Calculated properties

1. single Al atom adsorbed on the Cu(110) surface at a biaxial tensile strain of 1.5%: r2SCAN+rVV10 adatom–Cu bond length (shortest) at the most stable site 2.40 Å, had at the global-minimum site (zero at the clean surface's outermost atom) 1.17 Å, Bader partial charge at the energetically preferred site 0.99 e, adatom spin moment magnitude (Hirshfeld) at the preferred adsorption site 0.00 μ_B